Computed values

- aqueous cleavage of the Si-H bond of Si(SiH3)(PH2)(OH)-H (a cluster model of silicon with phosphorus) by OH⁻, 3 additional explicit water molecules, 1 M etchant, associative pathway, not the lowest path found: PBE0-D3(BJ)/SMD//B3LYP-D4 (remark: this method missed its lab check) effective activation Gibbs energy at 25 °C (maximum rise above the lowest preceding minimum, reactants included) 59.3 kJ/mol
- clean Ru(0001), reaction [C7H5O]* + Hf(NMe2)4 → NMe2* + [C7H5O]Hf(NMe2)3* (Hf(NMe2)4 = tetrakis(dimethylamido)hafnium) at a full inhibitor layer of benzaldehyde (bound by benzaldehyde → C7H5O* + ½ H2; 2.5 per nm²), 1.57 nm² supercell: r2SCAN+rVV10 (remark: not checked against measurements; from a constrained structure, not a true saddle) transition-state energy relative to the separated reactants 1.34 eV, transition-state energy relative to the adsorbed state 2.28 eV
- clean Co(0001), S atom (in C2H5S; bonded to C, and to 3 Co of the surface) of reacted EtSH (split into C2H5S (on Co) and H (on Co)), coverage 1.19 × 10¹⁴ cm⁻²: PBEsol ΔSCF on r2SCAN+rVV10 geometries (remark: not checked against measurements; other products may be lower) core-level S 2p3/2 binding-energy shift (relative to S bonded to H and C in gaseous EtSH, after adding the adsorbate-free surface's work function) -1.79 eV
- reaction of NH2OH, via its O atom, with the In2O3 cluster model In(OH)2(H2O)-OIn(OH)2(H2O) that breaks the In–O bond in aqueous solution, explicit solvation by 3 further H2O, 1 mol dm⁻³ etchant, mechanism in which the metal first coordinates the new ligand: LC-ωPBE-D3(BJ)/SMD//B3LYP-D4 (remark: this method missed its lab check; includes the metal's uptake of water; the metal may hold too few waters; forms with a further bridge, which can be much lower, were left out) relative Gibbs energy of the pre-reactive complex (25 °C, separated reactants as zero) -23.6 kJ/mol, ΔG‡(TS1) vs. separated reactants (In–O formation, 25 °C) -4.4 kJ/mol, Gibbs free energy of the first intermediate (bond intact, new non-water ligand on the metal) relative to the separated reactants at 25 °C -27.1 kJ/mol, Gibbs free energy of the second intermediate (bond intact, new non-water ligand on the metal) relative to the separated reactants at 25 °C -35.8 kJ/mol, Gibbs free energy of TS3 (In-O bond cleavage) relative to the separated reactants at 25 °C -7.6 kJ/mol, Gibbs energy ΔG of the post-reactive complex relative to the reactants at infinite separation (25 °C) -14.0 kJ/mol
- SiCl2/Si(100) adsorption system, bare p(2×2) substrate with buckled dimers, coverage 0.85 per nm², reacted: split into SiCl (on Si) and Cl (on Si), 1 Si-Cl bond opened: rev-vdW-DF2//r2SCAN+rVV10 (remark: the same calculation in r2SCAN+rVV10 missed its lab check; other products may be lower) energy change on reactive adsorption of the gas-phase molecule (negative if exothermic) -2.67 eV
- β-Si3N4 (0001) facet functionalized with NH2 at 6.0/nm² and NH at 6.0/nm², Cl atom (bonded to In; one of 3 alike) of intact adsorbed InCl3, coverage 0.67 × 10¹⁴ cm⁻²: r2SCAN ΔSCF on r2SCAN+rVV10 geometries (remark: not checked against measurements) Cl 2p3/2 BE shift (reference: Cl attached to In in InCl3 vapor) -3.00 eV, initial-state contribution to the chlorine 2p3/2 chemical shift from chlorine bonded to indium in InCl3 vapour -2.09 eV, Cl 2p3/2 core-level shift minus its initial-state part, relative to Cl bonded to In in gas-phase InCl3 -0.91 eV
- delta-Pd2Al3, (10-10) single crystal, in-plane transport perpendicular to [-12-10], fully diffuse surface scattering (p = 0): r2SCAN + a Boltzmann size-effect model (remark: not checked against measurements; its bulk resistivity comes from a calculation that missed its lab check) 295 K resistivity of a 5 nm-thick film 20.1 micro-ohm cm, 295 K resistivity of a 10 nm-thick film 14.8 micro-ohm cm, 295 K resistivity of a 20 nm-thick film 11.6 micro-ohm cm
- amorphous SiO2 with 4.1×10¹⁴ OH/cm², tetrakis(dimethylamido)hafnium adsorbed on a full inhibitor layer of bis(dimethylamino)dimethylsilane (bound by SiMe2(NMe2)2 + H* → SiC4H12N* + C2H7N; 2.1 per nm²), less one molecule per cell,, 1.45 nm² supercell: r2SCAN+rVV10 (remark: not checked against measurements; one patch of a glass that a learned potential made; the reference layer relaxed to a lower form; the slab has a lower form) molecular adsorption energy (negative if bound) -0.76 eV